{"compound": "scheelite-type AgReO4", "measured": "density 6.933 g/cm³", "method": "r2SCAN", "calculated density [g/cc]": 7.13, "E_coh per atom [eV atom⁻¹]": 5.04}
{"compound": "Cs7Ba2Ni", "space_group": "C2/m", "system": "no spin", "method": "r2SCAN", "calculated density [g/cc]": 2.20, "E_coh per atom [eV atom⁻¹]": 1.28, "N(EF) [per eV per atom]": 1.173}
{"compound": "Na2MgC4", "space_group": "P-4m2, #115", "method": "r2SCAN", "calculated density [g/cc]": 1.35, "formation energy ΔEcp relative to the most competing phases [meV/atom]": 192}
{"compound": "InMoI2Br4", "space_group": "Pmma, #51", "method": "r2SCAN+U+rVV10", "calculated density [g/cc]": 4.81}
{"compound": "Tl2PbSb2Te5", "space_group": "R3m, #160", "method": "r2SCAN+rVV10", "calculated density [g/cc]": 7.37, "formation energy ΔEcp relative to the most competing phases [meV/atom]": 13, "E_coh per atom [eV atom⁻¹]": 2.87}
{"compound": "GeSi2O6", "space_group": "I-42m, #121", "method": "r2SCAN", "calculated density [g/cc]": 2.18, "E_coh per atom [eV atom⁻¹]": 5.93}
{"compound": "ThCl2F2", "space_group": "Cmcm, #63", "method": "r2SCAN+rVV10", "calculated density [g/cc]": 5.94, "E_coh per atom [eV atom⁻¹]": 5.67}
{"compound": "NiSbP", "space_group": "Cc", "method": "r2SCAN", "calculated density [g/cc]": 6.19, "formation energy ΔEcp relative to the most competing phases [meV/atom]": 169, "E_coh per atom [eV atom⁻¹]": 3.68}
{"compound": "TiMo8Pt", "space_group": "P2/m, #10", "system": "NSP calculation", "method": "PBE", "calculated density [g/cc]": 10.62, "E_coh per atom [eV atom⁻¹]": 6.26, "N(EF) [per eV per atom]": 0.70}
{"compound": "skutterudite PrRu4P12", "method": "PBE", "calculated density [g/cc]": 5.72, "formation energy ΔEcp relative to the most competing phases [meV/atom]": 0, "N(EF) [per eV per atom]": 0.27}
{"compound": "SiAs2O6F2", "space_group": "P-3", "method": "r2SCAN+rVV10", "calculated density [g/cc]": 3.89, "E_coh per atom [eV atom⁻¹]": 4.67}
{"compound": "La3NiO6", "space_group": "P2/m, #10", "method": "r2SCAN+U", "calculated density [g/cc]": 6.37, "formation energy ΔEcp relative to the most competing phases [meV/atom]": 64}
{"compound": "CeVO3", "space_group": "Pnma", "measured": "density 6.69 g/cm³ (perovskite, from unit-cell volume)", "method": "PBE", "calculated density [g/cc]": 6.62, "formation energy ΔEcp relative to the most competing phases [meV/atom]": 4, "E_coh per atom [eV atom⁻¹]": 6.69, "N(EF) [per eV per atom]": 0.75}
{"compound": "Na2MnO3", "space_group": "C2/m, #12", "method": "PBE", "calculated density [g/cc]": 3.86, "formation energy ΔEcp relative to the most competing phases [meV/atom]": -3, "E_coh per atom [eV atom⁻¹]": 4.29}
{"compound": "CaB2O4", "space_group": "Ama2, #40", "measured": "CaB2O4 (calciborite, Pccn): density 2.87 g/cm³ (single crystal, X-ray density, X-ray diffraction)", "method": "r2SCAN", "calculated density [g/cc]": 3.32, "formation energy ΔEcp relative to the most competing phases [meV/atom]": 44, "E_coh per atom [eV atom⁻¹]": 6.58}
{"compound": "Eu2MoO6", "space_group": "I-42m", "method": "r2SCAN", "calculated density [g/cc]": 6.10, "E_coh per atom [eV atom⁻¹]": 5.73}
{"compound": "MnPdTe", "space_group": "F-43m", "method": "r2SCAN", "calculated density [g/cc]": 7.61, "formation energy ΔEcp relative to the most competing phases [meV/atom]": 50, "E_coh per atom [eV atom⁻¹]": 3.66, "N(EF) [per eV per atom]": 0.02}
{"compound": "HoWC2", "space_group": "Pnma, #62", "method": "PBE", "calculated density [g/cc]": 11.97, "formation energy ΔEcp relative to the most competing phases [meV/atom]": 10, "N(EF) [per eV per atom]": 0.30}
{"compound": "CsAg2CuSe3", "space_group": "P42/mmc, #131", "method": "r2SCAN+rVV10", "calculated density [g/cc]": 5.94, "E_coh per atom [eV atom⁻¹]": 3.21, "N(EF) [per eV per atom]": 0.503}
{"compound": "KLiSi2O5", "space_group": "P21, #4", "method": "r2SCAN", "calculated density [g/cc]": 2.48, "E_coh per atom [eV atom⁻¹]": 5.67}
{"compound": "Na3Ca(SO4)2F", "space_group": "I222", "method": "PBEsol", "calculated density [g/cc]": 2.59}
{"compound": "CrRu", "space_group": "Pm-3m", "method": "r2SCAN", "calculated density [g/cc]": 9.50, "formation energy ΔEcp relative to the most competing phases [meV/atom]": 166, "E_coh per atom [eV atom⁻¹]": 4.73, "N(EF) [per eV per atom]": 1.35}
{"compound": "Sb2O3", "space_group": "P42/m, #84", "measured": "Sb2O3 (phase not stated): density 5.67 g/cm³ (printed as specific gravity), cohesive energy 4.14 eV per atom (heats of formation)", "method": "PBE", "calculated density [g/cc]": 5.93, "E_coh per atom [eV atom⁻¹]": 4.10}
{"compound": "CsTl3Te4", "space_group": "P4/mcc, #124", "system": "NSP calculation", "method": "r2SCAN+rVV10", "calculated density [g/cc]": 7.27, "E_coh per atom [eV atom⁻¹]": 2.71}
{"compound": "AuAl", "space_group": "Pnma, #62", "measured": "AuAl (monoclinic B31, P21/m): density 10.7 g/cm³", "method": "r2SCAN", "calculated density [g/cc]": 10.77, "formation energy ΔEcp relative to the most competing phases [meV/atom]": 0, "E_coh per atom [eV atom⁻¹]": 3.91, "N(EF) [per eV per atom]": 0.22}
{"compound": "LiV2O4", "space_group": "P2/m, #10", "method": "r2SCAN", "calculated density [g/cc]": 4.53, "formation energy ΔEcp relative to the most competing phases [meV/atom]": 107, "E_coh per atom [eV atom⁻¹]": 5.70, "N(EF) [per eV per atom]": 0.28}
{"compound": "AgCuSiS3", "space_group": "Cc", "method": "r2SCANh", "calculated density [g/cc]": 4.27, "formation energy ΔEcp relative to the most competing phases [meV/atom]": 11}
{"compound": "In2TiTeO8", "space_group": "P2, #3", "method": "r2SCAN", "calculated density [g/cc]": 6.30, "formation energy ΔEcp relative to the most competing phases [meV/atom]": 15, "E_coh per atom [eV atom⁻¹]": 4.88}
{"compound": "Sc2NiSn6", "space_group": "Cmmm, #65", "method": "r2SCAN", "calculated density [g/cc]": 7.09, "formation energy ΔEcp relative to the most competing phases [meV/atom]": 8, "E_coh per atom [eV atom⁻¹]": 3.95, "N(EF) [per eV per atom]": 0.31}
{"compound": "CsTlMnO3", "space_group": "P21/m, #11", "method": "r2SCAN+U", "calculated density [g/cc]": 5.43, "formation energy ΔEcp relative to the most competing phases [meV/atom]": -13}
{"compound": "Cs2NaAu3Bi2", "space_group": "R3m, #160", "method": "r2SCAN+rVV10", "calculated density [g/cc]": 8.14, "E_coh per atom [eV atom⁻¹]": 2.76}
{"compound": "EuBi3", "space_group": "Pm-3m, #221", "method": "r2SCAN", "calculated density [g/cc]": 10.36, "formation energy ΔEcp relative to the most competing phases [meV/atom]": 41, "E_coh per atom [eV atom⁻¹]": 2.76, "N(EF) [per eV per atom]": 0.51}